1. ordered Cd0.4Zn0.6S0.4Te0.6 [R3m, #160], biaxially strained by +2.4% in the (0001) plane: DD-RSH-CAM calculated smallest valence-to-conduction band gap at the same k-point 1.365 eV
2. δ′-NbN [P63/mmc], -1.6% uniaxial strain along [0001]: DFT (r2SCAN) bulk resistivity × MFP, basal plane 26.01 10⁻¹⁶ Ω m², ρ × λ parallel to the c axis 18.10 10⁻¹⁶ Ω m², elastic strain energy 5.346 meV atom⁻¹, uniaxial stress σ (positive in tension) -9.822 GPa